First-principles data

With optB88-vdW//r2SCAN+rVV10, we obtain for the reaction [C3H5O]* + MoCl5 → Cl* + [C3H5O]MoCl4 at a full inhibitor layer of acetone (bound by acetone → C3H5O* + ½ H2; 4.7 per nm²) on bare W(110) (1.48 nm² cell) (remark: not checked against measurements; the top may be a constrained point on the way into the layer) a transition-state energy relative to the separated reactants of -0.36 eV.

With r2SCAN+rVV10, we obtain for the reaction O-H* + Hf(NEtMe)4 → O-Hf(NEtMe)3* + HNEtMe (Hf(NEtMe)4 = tetrakis(ethylmethylamido)hafnium) at a full inhibitor layer of ethanol (bound by EtOH + OH* → C2H5O* + H2O; 5.9 per nm²), less one molecule per cell, on a-HfO$_{2}$ slab with 6.7 surface OH per nm² (1.19 nm² cell) (remark: not checked against measurements; one patch of a glass that a learned potential made) a transition-state energy relative to the separated reactants of 1.22 eV, a change in transition-state energy due to the inhibitor (inhibited − uninhibited, most favorable site on each) of 3.38 eV, a reaction energy from the separated reactants to the adsorbed products of 0.29 eV and a ΔE, separated reactants → separated products of 0.26 eV.